Calculated properties

* α-cristobalite SiO2(101) with 4.9 single silanols per nm², N atom (in H3N2Ru; bonded to H, N and Ru; accepting an H bond from O) of the adsorbed product of the step O-Ru(C5H5)* + N2H4 → O-Ru(NHNH2)* + CpH (earlier: RuCp2 binds at O-H and loses Cp as CpH), coverage 0.61 per nm²: r²SCAN ΔSCF on r²SCAN+rVV10 geometries (remark: its lab check passed, but had no case like this; the product may have lower forms) core-level N 1s binding energy (from the vacuum level of the adsorbate-free surface, calibrated to one measured line) 405.34 eV
* β-Si3N4(0001) with 6.0 NH2 and 6.0 NH per nm², surface N atom (bonded to H and Si, and to Ru of the adsorbate; accepting an H bond from N; level with the adsorbate-free surface's top heavy atom) beside the adsorbed product of the step N-H* + Ru(EtCp)2 → N-Ru(EtCp)* + EtCpH, coverage 0.67 per nm²: HSE06 ΔSCF on r²SCAN+rVV10 geometries (remark: its lab check passed, but had no case like this; the product may have lower forms) core-level N 1s binding energy (from the vacuum level of the adsorbate-free surface, calibrated to one measured line) 400.57 eV, core-level N 1s binding-energy shift (relative to the substrate's own line) 0.13 eV
* bare amorphous InGaZnO4, N atom (in C2H6N; bonded to 2 C, and to Ga of the surface) of reacted Ti(NMe2)4 (split into C6H18N3Ti (on O and Zn) and C2H6N (on Ga)), coverage 0.86 per nm²: r²SCAN ΔSCF on r²SCAN+rVV10 geometries (remark: its lab check passed, but had no case like this; one small patch, and a learned potential made the glass; other products may be lower) core-level N 1s binding energy (from the vacuum level of the adsorbate-free surface, calibrated to one measured line) 403.68 eV
* (2×1)-reconstructed Si(100) surface with each dimer atom capped by one H, N atom (in N2, which has no bond to the surface; bonded to N; one of 2 alike) of reacted N2O (split into N2 (with no bond to the surface) and O (on Si)), coverage 0.85 × 10¹⁴ cm⁻²: HSE06 ΔSCF on r²SCAN+rVV10 geometries (remark: other products may be lower; less sure, as electrons probably drifted into a level that the hole pulls down; a charge-transfer final state, so the main line may lie higher) core-level N 1s binding energy (from the vacuum level of the adsorbate-free surface, calibrated to one measured line) 406.47 eV
* (2×2)-O_hcp/Ru(0001) at θ_O = 0.25, N atom (bonded to 2 H and N, and to Ru of the surface) of intact adsorbed N2H4, coverage 0.99 × 10¹⁴ cm⁻²: r²SCAN ΔSCF on r²SCAN+rVV10 geometries core-level N 1s binding energy (from the Fermi level, calibrated to one measured line) 400.41 eV
* clean TiN(100) slab, surface N atom (bonded to 5 Ti, and to Al of the adsorbate; 0.1 Å above the adsorbate-free surface's top heavy atom) beside intact adsorbed AlEt3, coverage 0.86 × 10¹⁴ cm⁻²: RPBE ΔSCF on r²SCAN+rVV10 geometries (remark: its lab check passed, but had no case like this) core-level N 1s binding energy (from the Fermi level, calibrated to one measured line) 397.15 eV, core-level N 1s binding-energy shift (relative to the substrate's own line) -0.06 eV
* clean GaN(101̄0) slab, surface N atom (bonded to 3 Ga, and to Hf of the adsorbate; level with the adsorbate-free surface's top heavy atom) beside the adsorbed product of the step Hf(NMe2)4 → Hf(NMe2)3* + NMe2*, coverage 1.01 × 10¹⁴ cm⁻²: r²SCAN ΔSCF on r²SCAN+rVV10 geometries (remark: its lab check passed, but had no case like this; the product may have lower forms) core-level N 1s binding energy (from the vacuum level of the adsorbate-free surface, calibrated to one measured line) 401.48 eV, core-level N 1s binding-energy shift (relative to the substrate's own line) -0.31 eV, initial-state part of the N 1s shift (relative to the substrate's own line) -0.37 eV, final-state (screening) part of the N 1s shift (relative to the substrate's own line) 0.06 eV